First-principles data

## wolframite InTaO$_4$ in P2/c, zinc-for-indium substitution, 1 out of 4
N12 results
substitutional energy: 2.6 eV

## In$_4$Al$_3$Sb$_7$ in Cm, neutral antimony vacancy defect (site 3 of 7), cell size N$_{atoms}$ = 42
mBEEF results
computed largest spacing between adjacent energy levels near the Fermi level: 0.440 eV
computed HOMO-LUMO gap: 0.000 eV

## CuAl2-type FeGe$_2$, scandium-for-germanium substitution, 1 out of 16
PBEsol results
substitutional energy: -1.2 eV

## CaZrAs2O8 in C2/m
BEEF-vdW results
volume: 15 Å³/atom

## BaMgSi in Pnma
GW (G0W0@r2SCAN) results
computed electronic band gap: 0.4 eV

## TaPt$_5$, (110)-oriented film, ~14 Å thick ({311} of the parent cubic lattice), outermost Pt replaced by Pd
vdW-DF-C09 results
near-Fermi-level density of states (DOS, window half-width ≈ 0.2 eV): 0.608 states/eV per atom

## YPd$_2$Au$_8$, (100)-oriented film, ca. 7 Å thick, in the ordered crystal's own setting, outermost Au sites occupied by Ag
HSE06 results
remark: doubtful
near-Fermi-level density of states (DOS, window half-width ≈ 0.2 eV): 0.302 states/eV per atom

## Sr2CdO3 in P-3m1
r²SCAN results
computed electronic band gap: 2.7 eV

## La$_6$In$_2$CN in Fm-3m
LDA results
near-Fermi-level density of states (DOS, window half-width ≈ 0.4 eV): 0.648 states/eV per atom

## Sr$_2$MnTeO$_6$ (100) in I4/m, film 8.4 angstroms in thickness
r²SCAN results
remark: not the ground state
surface formation energy: 0.8 J m⁻²

## HfZrAsP in P-3m1, neutral hafnium vacancy defect, pure-element reservoirs, 32-atom supercell
HSE06 results
remark: doubtful: it includes the strain energy of another functional's geometry
defect formation enthalpy ΔH$_f$: 3.6 eV

## Ta2Ni3 in P4/nmm
r²SCAN results
cell length a: 3.143 Å
lattice parameter c: 13.61 Å
volumetric mass density: 13.29 g/cm3
mean nearest-neighbour distance: 2.575 Å
shortest nearest-neighbor distance: 2.573 Å

## Mn2Zr2CGe2 in I4/mmm
PBEsol+DMFT results
maximum dynamically screened moment of a d shell in the paramagnetic state: 2.080 μB
largest instantaneous d-electron local moment: 2.715 μB

## Zr$_8$Ga$_4$B$_3$C in R-3m
PET-OMAD-S (machine-learned potential) results
Debye characteristic temperature from elastic data: 404.8 K

## MnFePtNi3 in P4mm
SOGGA results
computed electronic band gap: 0.0 eV

## Mn$_2$ZnGa (110) in Fm-3m, film 6.2 angstroms in thickness
HSE06 results
near-Fermi-level density of states (DOS, window half-width ≈ 0.2 eV): 0.275 states/eV per atom
DOS spin polarization near E$_F$: -30.50 %
largest on-site spin moment: 4.352 μB

## InGaAlP$_3$ in P2$_1$, neutral antisite phosphorus on the gallium sublattice, cell size N$_{atoms}$ = 24
HSE06 results
computed largest spacing between adjacent energy levels near the Fermi level: 0.453 eV
computed HOMO-LUMO gap: 0.253 eV

## La3AuAl3Si2 in P-62m
MACE-MPA-0 (machine-learned potential) results
B$_0$: 82 GPa

## CaLa$_2$HfO$_6$ (010) in P2$_1$/c, film 9.0 angstroms in thickness
PBEsol results
ionization energy: 5.4 eV

## thortveitite (Sc$_2$Si$_2$O$_7$) in C2/m, copper-for-silicon substitution, x_Cu = 16.7%
PBEsol+SOC results
total magnetic moment per cell: 2.993 μB
largest on-site spin moment: 1.038 μB
highest atom-resolved orbital moment m$_L$ in absolute value: 0.087 μB

## Zr$_2$PtSi$_2$ (100) in P4/mbm, film 12.7 angstroms in thickness
HISS+SOC results
computed electronic band gap: 0.0 eV

## LaAuO$_3$ in P2$_1$/m
CAM-B3LYP results
computed largest spacing between adjacent energy levels near the Fermi level: 6.534 eV
computed HOMO-LUMO gap: 6.534 eV

## Al$_5$P$_4$Sb (100) in I-4, film 8.8 angstroms in thickness
SCAN+rVV10 results
EA: 4.5 eV

## Ta2Co in I4/mcm, Na substituting for Ta, 1 in 16
r²SCAN results
near-Fermi-level density of states (DOS, window half-width ≈ 0.4 eV): 0.908 states/eV per atom